{"formula": "WMo3O12", "sg": "Cm", "xc": "LDA", "formation enthalpy [eV atom⁻¹]": -2.27}
{"formula": "CoCu3", "sg": "Pm-3m", "xc": "MACE-MPA-0 (machine-learned potential)", "formation enthalpy [eV atom⁻¹]": 0.16}
{"formula": "TaWCN", "sg": "Cm", "xc": "GGA-PBE", "remark": "doubtful: it includes the strain energy of another functional's geometry", "formation enthalpy [eV atom⁻¹]": -0.58}
{"formula": "CsCl-type RuSi", "sg": "Pm-3m", "xc": "GGA-PBE", "formation enthalpy [eV atom⁻¹]": -0.62, "measured": "RuSi (phase not stated): formation enthalpy -84.5 kJ/mol, or -0.438 eV/atom (298 K)"}
{"formula": "As2Se3", "case": "2D sheet", "xc": "GGA-PBE", "formation enthalpy [eV atom⁻¹]": -0.11}
{"formula": "KBiPb", "sg": "Imma", "xc": "vdW-DF-cx", "remark": "doubtful: the k-mesh, or the interpolation on it, may be too coarse", "formation enthalpy [eV atom⁻¹]": -0.34}
{"formula": "TiO2", "sg": "I4/mmm", "xc": "GGA-PBE", "remark": "doubtful: it includes the strain energy of another functional's geometry", "formation enthalpy [eV atom⁻¹]": -2.99, "measured": "TiO2 (tetragonal (γ)): formation enthalpy -944 kJ/mol (298 K)"}
{"formula": "Ti3IrSi4", "sg": "Pm", "xc": "GGA-PBE", "remark": "doubtful: it includes the strain energy of another functional's geometry", "formation enthalpy [eV atom⁻¹]": -0.62}
{"formula": "Ba2CaPbZr4O12", "sg": "I4/mmm", "xc": "WC", "remark": "doubtful: it includes the strain energy of another functional's geometry", "formation enthalpy [eV atom⁻¹]": -3.21}
{"formula": "Mg2CdZnO4", "sg": "Pm", "xc": "SevenNet-l3i5 (machine-learned potential)", "formation enthalpy [eV atom⁻¹]": -1.90}
{"formula": "ZrPI", "sg": "P3m1", "xc": "AM05", "remark": "doubtful: it includes the strain energy of another functional's geometry", "formation enthalpy [eV atom⁻¹]": -0.91}
{"formula": "CrTaO4", "sg": "Cmmm", "xc": "GGA-PBE", "remark": "doubtful: it includes the strain energy of another functional's geometry", "formation enthalpy [eV atom⁻¹]": -2.56}
{"formula": "K8SnPbI12", "sg": "P2/m", "xc": "GGA-PBEsol", "formation enthalpy [eV atom⁻¹]": -1.37}
{"formula": "TaNb3O8", "sg": "C2/m", "xc": "r²SCAN", "remark": "doubtful: it includes the strain energy of another functional's geometry", "formation enthalpy [eV atom⁻¹]": -2.70}
{"formula": "InGa5As2P4", "sg": "P1", "xc": "PET-OMAD-S (machine-learned potential)", "formation enthalpy [eV atom⁻¹]": -0.33}
{"formula": "LaB5C", "sg": "P4mm", "xc": "LDA", "remark": "doubtful: it includes the strain energy of another functional's geometry", "formation enthalpy [eV atom⁻¹]": -0.30}
{"formula": "LaCoSi", "sg": "P4/nmm", "xc": "GGA-PBE", "formation enthalpy [eV atom⁻¹]": -0.66}
{"formula": "WSiC2", "sg": "P63mc", "xc": "r²SCAN", "formation enthalpy [eV atom⁻¹]": 0.24}
{"formula": "Ta3Ge2Si4", "sg": "C2", "xc": "PW91", "remark": "doubtful: it includes the strain energy of another functional's geometry", "formation enthalpy [eV atom⁻¹]": -0.33}
{"formula": "Na4Zn4SiCSe2", "sg": "I4mm", "xc": "MACE-MPA-0 (machine-learned potential)", "formation enthalpy [eV atom⁻¹]": -0.18}
{"formula": "Ga2NAs", "sg": "Pmc21", "xc": "PET-OMat-S (machine-learned potential)", "formation enthalpy [eV atom⁻¹]": -0.21}
{"formula": "AgCuNiSn", "sg": "F-43m", "xc": "GGA-PBE", "remark": "doubtful: it includes the strain energy of another functional's geometry", "formation enthalpy [eV atom⁻¹]": 0.02}
{"formula": "Li2AgIn", "sg": "F-43m", "xc": "SevenNet-l3i5 (machine-learned potential)", "formation enthalpy [eV atom⁻¹]": -0.30}
{"formula": "VWN2", "sg": "P-6m2", "xc": "MACE-MPA-0 (machine-learned potential)", "formation enthalpy [eV atom⁻¹]": -0.63}